DFT results

We ran CCSD(T)//PBE0-D3(BJ) on the gas-phase reaction WCl6 + H2O → WCl5(OH) + HCl (remark: not checked against measurements; the barrier from the reactants' complex may be much higher) and found that its HTS − ΣH(separated reactants) at 298 K, one step is 89.5 kJ/mol. We ran r2SCAN+rVV10 on wurtzite Al₀.₇₅Sc₀.₂₅N:Be (6.25% of cation sites) with compensating N vacancies (2.08% of N sites) (stress-free, Al₃₃Sc₁₂Be₃N₄₇ SQS supercell, one configuration, monodomain) (remark: this method missed its lab check) and found that its piezoelectric charge coefficient (d33) is 13.8 pm/V, its piezoelectric charge coefficient (d31) is -5.2 pm/V, its piezoelectric charge coefficient (d15) is -2.5 pm/V and its thin-film piezoelectric coefficient d33,f along c, substrate-clamped is 8.65 pm/V. We ran HSE06 on Ge migration by the vacancy mechanism in C (space group Fd-3m) (path: the lowest for long-range travel, on C's site, paired with a vacancy of C, charge -2) and found that its E_mig is 8.63 eV. When an interstitial Ru atom in As1 Ge1 Se1 (space group Pnna) is calculated with DD-RSH-CAM, the r_min(Ru–Ge), charge state q = -3 is 2.41 Å.